lead titanium oxide (Pb3TiO5) (P2_1), hydrogen interstitial defect (H_i) by derived from the study of a defect (r²SCAN, against HSE06's band edges), and from the study of self-trapping (r²SCAN, with the carrier's self-interaction removed) → cost of replacing a hole by a proton -0.92 eV
Cs2LiAsO4 (Cmc21) by derived from the study of a defect (r²SCAN, against HSE06's band edges), and from the study of self-trapping (r²SCAN, with the carrier's self-interaction removed) → cost of replacing a hole by a proton -0.85 eV
rock-salt SrO (Fm-3m), interstitial H by derived from the study of a defect (r²SCAN, against HSE06's band edges), and from the study of self-trapping (r²SCAN, with the carrier's self-interaction removed) → cost of replacing a hole by a proton -0.92 eV
barium zinc oxide (BaZn2O3) (Immm), hydrogen interstitial defect (H_i) by derived from the study of a defect (r²SCAN, against HSE06's band edges), and from the study of self-trapping (r²SCAN, with the carrier's self-interaction removed) → cost of replacing a hole by a proton -0.80 eV
CsBe4(BO3)3 (Pnma), hydrogen interstitial defect (H_i) by derived from the study of a defect (r²SCAN, against HSE06's band edges), and from the study of self-trapping (r²SCAN, with the carrier's self-interaction removed) → cost of replacing a hole by a proton -0.76 eV